DFT results

Within PBE, Ag₃BSe₃ [R3̄c] is found to have a density ρ of 5.612 g/cm³, a mean NN distance of 2.279 Å, an a of 10.79 Å, a lattice constant c of 20.11 Å and an average first-shell bond length around the Se site of 1.972 Å.